Computed values

TPSSh gives Al2In2NP2As (Pm, no. 6) an energy of mixing from Al4NP2As and In4NP2As in the Pm structure of -49.97 meV/atom.